When B2 PdCu is calculated with MACE-MPA-0 (machine-learned potential), the bulk modulus B_0 is 144 GPa.

We ran MACE-MPA-0 (machine-learned potential) on VZrC₂ (P4/mmm) (at the lattice parameters of HfZrC₂) and found that its bulk modulus B_0 is 112 GPa.

When MgCdZn2O4 (P3m1) is calculated with MACE-MPA-0 (machine-learned potential), the bulk modulus B_0 is 109 GPa.

We ran PW91 on Zn2SSe (R3m) and found that its bulk modulus B_0 is 68 GPa.

When B₂NP (P6̄m2) is calculated with PBE+D3(BJ), the bulk modulus B_0 is 90 GPa.

When ordered Sc₀.₅Al₀.₅N (P4/mmm) is calculated with PW91, the bulk modulus B_0 is 216 GPa.

When ordered AgMg₀.₅Hg₀.₅AsS₃ (P1) is calculated with PET-OMat-S (machine-learned potential), the bulk modulus B_0 is 27 GPa.

We ran PET-OMat-S (machine-learned potential) on RbAgCuBr₄ (I4̄m2) and found that its bulk modulus B_0 is 16 GPa.